Simulation summary

Task: estimate the r2SCAN result for ZrTa2N (P4/nmm).
Answer: G-modulus 82 GPa and Young's modulus 219 GPa